According to TM, a (010)-oriented surface of Ir-Rh compound Ir2Rh3 (P21/m) (3.8 Å thick) (remark: doubtful: it includes the strain energy of another functional's geometry) has a surface energy γ of 3.25 J/m2.